First-principles data

According to PBEsol, Co3Pt2Ni3 (R3m, #160) has an E_form of 0.03 eV atom⁻¹.
According to SCAN, In4NPAs2 (P-4m2, #115) has an E_form of -0.14 eV atom⁻¹.
According to PBEsol, Cd3Hg3SSe5 (P3m1, #156) has an E_form of -0.37 eV atom⁻¹.
At the HSE06 level, NiRu6Al (P4/mmm) shows an E_form of 0.04 eV atom⁻¹.
At the PBEsol level, Au2HgSiS3Se (Cm) shows an E_form of -0.20 eV atom⁻¹.
At the TPSS level, AgSn (Pm-3m, #221) shows an E_form of 0.04 eV atom⁻¹.
At the PBEsol level, WIr2Co (Ama2, #40) shows an E_form of -0.27 eV atom⁻¹.
At the r2SCAN level, URh2Ge2 (I4/mmm, #139) shows an E_form of -0.71 eV atom⁻¹.
At the MACE-MPA-0 (machine-learned potential) level, Ba3CaO4 (Cmmm) shows an E_form of -2.63 eV atom⁻¹.
According to PET-OMat-S (machine-learned potential), Sn8GeC7 (P-4, #81) has an E_form of 0.78 eV atom⁻¹.
According to r2SCAN, Hg2SnGeAs3P (P1, #1) has an E_form of -0.01 eV atom⁻¹.
At the OFR2 level, Sc2TaFe (Imm2) shows an E_form of -0.01 eV atom⁻¹.